Task: estimate the PBEsol ΔSCF on r2SCAN geometries result for a Mo atom (bonded to 1 O at 2.23 Å and 10 Mo at 2.65 to 3.26 Å; 3.1 Å from the defect's centre; in the electrode's outer plane) at H on O's site (1.8 Å into the monoclinic HfO2(010) from the electrode's outer plane) in a stack of monoclinic HfO2(010) between Mo(110) electrodes (remark: atoms' shifts narrowly missed their lab check; one small model of the interface; atoms move off their sites).
Answer: Mo 3d core-level shift relative to the same atom in the defect-free structure -0.22 eV, initial-state component of the Mo 3d CLS vs. the same atom in the defect-free cell -0.29 eV and final-state term of ΔEB(Mo 3d) relative to the same atom in the defect-free model 0.07 eV

Task: estimate the transition-state theory on RPBE-D3(0) on r2SCAN+rVV10 geometries result for one N atom on free-standing graphene with one O_4V_2 centre (a divacancy whose 4 rim atoms are O) (remark: not checked against measurements; bonds of the sheet break open; rough, by a factor of ten or more; no tunnelling).
Answer: log10 of the jump frequency in s⁻¹ from the landing site over the through-membrane barrier at 25 °C -15.4 and log10 of the jump frequency in s⁻¹ from the landing site over the through-membrane barrier at 400 °C 0.6

Task: estimate the PBEsol ΔSCF on r2SCAN+rVV10 geometries result for an F atom (in C5HF6O2; bonded to C, and to Hf of the surface) of reacted hexafluoroacetylacetone (enol) (split into C5HF6O2 (on Hf) and H (on O)) on fluorinated monoclinic HfO2(001), with 7.6 bridging F per nm² (coverage 0.95 per nm²) (remark: not checked against measurements; one of several forms of this termination; the surface is metastable, as it has a lower form; other products may be lower).
Answer: F 1s chemical shift relative to F bonded to C in gas-phase Hhfac, mean over 3 alike atoms -0.60 eV

Q: What does r2SCAN with semicore states give for an O atom (bonded to 3 Ga at 1.86 to 2.08 Å) in a-InGaO (In:Ga = 1:5) (quenched, defect-free, sample ID 5) (remark: such values missed their lab check; a learned potential made the glass)?
A: The C_Q(¹⁷O) is 3.98 MHz.

Q: What does HSE06 + one-dimensional multiphonon theory give for zirconium-site niobium (Nb_Zr) in m-ZrO2 (M_tot = 0 μ_B at q = +1, M_tot = 1 μ_B at q = 0) (remark: near or past the s-wave limit, so it only shows fast capture; such values missed their lab check badly, and real capture can be far faster)?
A: The σn(T = 300 K) for direct multiphonon capture of an electron at a defect of charge +1 is 4.2e-14 cm², the σn(T = 150 K) for direct multiphonon capture of an electron at a defect of charge +1 is 6.8e-14 cm², the σn(T = 450 K) for direct multiphonon capture of an electron at a defect of charge +1 is 3.7e-14 cm², the Cn (300 K, direct multiphonon capture, defect charge q = +1 before capture) is 2.8e-07 cm³/s and the Eσ for electron capture near 300 K, initial charge state q = +1 is -0.01 eV.

Task: estimate the result of a mean-field microkinetic model on rev-vdW-DF2 (worse than guessing on published processes) for thermal ALD Cu from Cu(hfac)(COD) with subsequent H2O2 exposures on Cu(111) (doses: 10 Pa for 2 s then 100 Pa for 10 s, with 5 s purges, cod: 1,5-cyclooctadiene, hfac: hexafluoroacetylacetonate) (remark: this model missed its lab check; the precursor already loosens a ligand as it lands; the model has no sink for the precursor's carbon, so any that stays limits growth; saturation is unsure, as dense layers rebuild the surface; self-limited growth).
Answer: net Cu deposition per ALD cycle at 300 °C 2.3 atoms/nm² and net Cu deposition per ALD cycle at 400 °C 3.0 atoms/nm²

Task: estimate the r²SCAN result for a Zn atom (bonded to 4 O; 3.58 Å from the defect) at an O vacancy (charge 0; the missing O was bonded to 2 In and 1 Zn; nearest metals Zn at 1.6 Å, In at 1.7 Å, In at 1.8 Å, In at 3.3 Å and Zn at 3.6 Å) in amorphous In-Zn oxide (In:Zn = 1:2) (remark: such values missed their lab check; a learned potential made the glass).
Answer: ⁶⁷Zn C_Q -18.1 MHz and EFG tensor asymmetry 0.53

Q: What does r2SCAN+rVV10 give for the etch step (*N)(*O)2Si(NH2) + H2O(g) → (*O)2Si(NH2)(OH) + *NH (H2O breaking the Si-N back bond) on NH2/OH/NH-terminated a-Si2N2O (1.7, 3.4 and 3.4 groups/nm², respectively) (fourfold-coordinated Si, initially 1.63/1.64 Å from its O neighbors and 1.71/1.72 Å from its N neighbors, 1.72 Å bond dissociates, 1.18 nm² simulation cell) (remark: one patch of a glass that a learned potential made; one site of one small amorphous model; the surface is metastable, as it has a lower form)?
A: The ZPE correction to Ea (adsorbed state → TS) is -0.10 eV, the ΔE_ZPE of the transition state vs. separated reactants is 0.02 eV and the vibrational zero-point correction to ΔE_ads of the unreacted molecule is 0.12 eV.